Calculated properties

* BeAlB [F-43m, No. 216], (110)-oriented surface: r2SCAN surface energy 1.89 J/m2
* NiSeO4 [Cmcm, No. 63]: r²SCAN+U+rVV10 density 4.87 g/cm³, energy above competing phases -76 meV/atom; vs observed: density 4.808 g/cm³ (NiSO4 type, 298 K, X-ray density, X-ray powder diffraction)
* SnMo31S64 [P-6m2]: HSE06 calculated band gap with spin-orbit coupling 0.47 eV
* Hf4TaOs5 [P4/mmm]: RPBE adsorption energy of H by RPBE -1.00 eV, adsorption energy of OH by RPBE -1.461 eV, adsorption energy of H less that of OH by RPBE 0.46 eV
* Ag8Zn16B8O31Se [Cm, No. 8]: r²SCANh volume 10.6 Å³/atom
* HfTi3N4 [Pm-3m]: r2SCAN elongation of the equilibrium shape 1, flatness of the equilibrium shape 1, share of the equilibrium shape on its main form of face 100 %, mean surface energy of the equilibrium shape 1.517 J/m², formation energy of a 5 nm particle -1.770 eV per atom
* Y2Ir2Si [C2/c, No. 15], interstitial N atom: r2SCAN (remark: in a cell of 20 atoms) binding energy of one added N atom 1.45 eV, volume that one added N atom takes up 5.2 Å³
* SrO2 [I4/mmm]: r²SCAN+rVV10 elongation of the equilibrium shape 1, flatness of the equilibrium shape 1.64, share of the equilibrium shape on its main form of face 55 %, mean surface energy of the equilibrium shape 0.634 J/m², formation energy of a 5 nm particle -2.081 eV per atom
* ordered GeTe0.5Se0.5 [Pm, No. 6], interstitial Cl atom: a hydrogen-like model (on r²SCAN+rVV10's band mass) (remark: a hydrogen-like estimate) defect's acceptor level, above the valence-band top 0.00 eV, defect's deepest level, from the nearer band edge 0.00 eV
* LiHf2N3 [Cmcm, No. 63]: r2SCAN shear modulus 63 GPa, Young's modulus 163 GPa
* GdTeI [Pmmn, No. 59]: r²SCAN+rVV10 energy of formation -1.62 eV/atom
* ordered Hf0.5Ti0.5C [R-3m, No. 166], compare: mixture: PBEsol against the same mixture relaxed again energy in PBEsol above the mixture of its competing phases 46 meV per atom